Simulation summary

Sc4As3Te [Cmmm]; PET-MAD-S 1.6 (machine-learned potential) (remark: without LO-TO splitting); highest phonon wavenumber at q = 0 (without LO–TO splitting) 276 1/cm
Nb2AsP [Pc], +3.6% shear strain between [100] and [010]; r²SCAN (remark: without LO-TO splitting); highest phonon wavenumber at q = 0 (without LO–TO splitting) 366 1/cm